Computed values

c-silicon, N on a lattice site, +1 charge state, 1 × 10²⁰ defects per cm³, excluding phonon scattering by free carriers
functional: r²SCAN + T-matrix and Boltzmann transport
remark: this method missed its lab check on dopants that give free carriers
κ_ph at T = 200 K: 206 W/m-K
κ_ph at T = 400 K: 89.3 W/m-K
κ_ph at T = 600 K: 58.0 W/m-K

zinc-blende aluminum arsenide, V_As, +1 charge state, 1 × 10²⁰ defects per cm³, excluding phonon scattering by free carriers
functional: r²SCAN + T-matrix and Boltzmann transport
remark: this method missed its lab check on dopants that give free carriers; the defect's scattering is probably a little low; a lower structure may have been missed; this charge state may not be the stable one; rough, as an atom is too loosely held to be harmonic
κ_ph at T = 200 K: 26.4 W/m-K
κ_ph at T = 400 K: 17.9 W/m-K
κ_ph at T = 600 K: 13.9 W/m-K

zinc-blende GaAs in F-43m, Si on As's site, charge -1, no free-carrier scattering, 1e20 defects/cm³
functional: PBEsol (partly with r²SCAN force constants) + T-matrix and Boltzmann transport
remark: the same calculation in r2SCAN missed its lab check on dopants that give free carriers; the defect's scattering is probably a little low
κ_ph at T = 200 K: 48.1 W/m-K
κ_ph at T = 400 K: 23.0 W/m-K
κ_ph at T = 600 K: 14.7 W/m-K

c-indium oxide, C at the In position, 1×10²⁰ cm⁻³ of C_In defects with charge +1, C2 host site, C relaxed into an interstitial-vacancy-like configuration, phonon scattering by free carriers ignored
functional: r²SCAN + T-matrix and Boltzmann transport
remark: this method missed its lab check on dopants that give free carriers; the defect's scattering is probably a little low; rough, as an atom is too loosely held to be harmonic
κ_ph at T = 200 K: 12.9 W/m-K
κ_ph at T = 400 K: 7.13 W/m-K
κ_ph at T = 600 K: 5.18 W/m-K